First-principles data

We ran TASK on BaAl2ZrO6 [P4/mmm] and found that its m_h* (harmonic average over directions) is 1.874 m0.
When triclinic C₁₂H₁₂N₂O₂ [P1̄] (at 3 GPa) is calculated with r²SCAN+rVV10, the m_h* (harmonic average over directions) is 2.652 m0.